- SiO₂ on (11̄00)-oriented SiC (4H polytype), interstitial C (charge +2; 0.9 Å into the 4H-SiC from the interface; nearest its centre are C at 0.0 Å, C at 1.5 Å and C at 1.5 Å) in a stack: PBEsol on HSE06 geometries (remark: atoms' shifts narrowly missed their lab check; one small model of the interface; includes a wider rearrangement of the stack; atoms move off their sites) initial-state C 1s binding-energy shift caused by the defect (one atom 1.5 Å from the defect's centre, the 3rd highest in value of 3 sorts there) 1.10 eV, initial-state C 1s binding-energy shift caused by the defect (one atom 1.5 Å from the defect's centre, the 2nd highest in value of 3 sorts there) 2.00 eV, initial-state C 1s binding-energy shift caused by the defect (one atom 1.5 Å from the defect's centre, the highest in value of 3 sorts there) 2.31 eV, initial-state Si 2p binding-energy shift caused by the defect (one atom 2.4 Å from the defect's centre) 2.69 eV, initial-state Si 2p binding-energy shift caused by the defect (mean over 2 atoms 2.6 Å from the defect's centre) 1.06 eV, initial-state O 1s binding-energy shift caused by the defect (one atom 2.6 Å from the defect's centre) 2.23 eV